DFT results

r²SCAN predicts that monoclinic YWN₃ (C2/c, no. 15) has a r2SCAN bandgap divided by the mean electron effective mass of 1.48 eV/mₑ.